We ran DFT-PBEsol on potassium tantalate (KTaO$_{3}$) (space group R-3) and found that its total energy with respect to the Pm-3m structure is 42.29 meV atom⁻¹.
We ran RPA@r2SCAN on Mg$_{3}$ZnO$_{4}$ (space group R-3m) and found that its total energy with respect to the Pm-3m structure is -2.57 meV atom⁻¹.
When VZn$_{3}$ (space group P6$_{3}$/mmc) is calculated with PBEsol+SOC (remark: doubtful: it includes the strain energy of another functional's geometry), the total energy with respect to the Pm-3m structure is 86.99 meV atom⁻¹.